DFT results

Q: What does DFT (r2SCAN) give for half-Heusler MnNiSb (space group F-43m)?
A: The misfit strain ε on the MgAl₂O₄(001) substrate (optimal simple match with symmetry preserved) is 2.9 %.